When K2FeIO6 (R-3m) is calculated with r2SCAN, the density is 4.45 g/cm³ and the cohesive energy is 3.69 eV/atom. We ran r2SCAN on monoclinic GeIrS (P2_1) and found that its density is 9.91 g/cm³ and its cohesive energy is 5.20 eV/atom. When VSe2I2 (C2/m) is calculated with r²SCAN+rVV10, the density is 5.23 g/cm³, the energy above competing phases is 43 meV/atom and the cohesive energy is 3.15 eV/atom. We ran r2SCAN on orthorhombic LuScNi2 (Pmmn) and found that its density is 8.08 g/cm³, its energy above competing phases is 23 meV/atom, its cohesive energy is 4.85 eV/atom and its states at Fermi level is 0.65 per eV per atom. When monoclinic ScUO4 (C2/c) is calculated with r2SCAN, the density is 7.87 g/cm³ and the cohesive energy is 7.14 eV/atom. We ran PBE on rhombohedral Cs2NaAlF6 (R-3m) and found that its density is 4.11 g/cm³, its energy above competing phases is -25 meV/atom and its cohesive energy is 4.44 eV/atom. When La2Be2TiO7 (C2/c) is calculated with r2SCAN, the density is 5.57 g/cm³, the energy above competing phases is 86 meV/atom and the cohesive energy is 6.70 eV/atom. When trigonal ScZrMn4 (P-3m1) is calculated with r2SCAN, the density is 5.85 g/cm³, the energy above competing phases is 3 meV/atom, the cohesive energy is 3.92 eV/atom and the states at Fermi level is 0.54 per eV per atom. We ran r²SCAN+rVV10 on monoclinic CsAg2ICl2 (P2_1/m) and found that its density is 4.86 g/cm³, its energy above competing phases is 5 meV/atom and its cohesive energy is 2.96 eV/atom. We ran r2SCAN on KTlF4 (P2/c) and found that its density is 5.74 g/cm³, its energy above competing phases is 37 meV/atom and its cohesive energy is 3.45 eV/atom. In experiments on KTlF4 (P31), the density is 5.65 g/cm³ (measured density). We ran r2SCAN on orthorhombic KAuHg (Imma) and found that its density is 9.20 g/cm³, its cohesive energy is 1.87 eV/atom and its states at Fermi level is 0.176 per eV per atom. We ran r2SCAN on tetragonal Pd2ZnTl (I4/mcm) and found that its density is 12.12 g/cm³, its cohesive energy is 3.21 eV/atom and its states at Fermi level is 0.346 per eV per atom.